Calculated properties

[LDA] γ′-TiCo3, +0.75% uniaxial strain along [111]: magnetization M = 0.0 μB per atom
[N12] V5Te8 (space group C2/m) (remark: doubtful: it includes the strain energy of another functional's geometry): E_f = -0.3 eV/atom
[PBEsol] orthorhombic NbV2Si (space group Ama2), +1% biaxial strain in the (100) plane: cell volume per atom = 14 Å³/atom
[r2SCAN] In5AlAs4Sb2 (space group P3m1): ρ = 5.335 g cm⁻³, mean distance to the closest neighbouring atom = 2.640 Å, a-axis lattice constant = 4.373 Å, unit cell dimension c = 21.51 Å, ⟨d⟩ from the Al site to its 4 NNs = 2.573 Å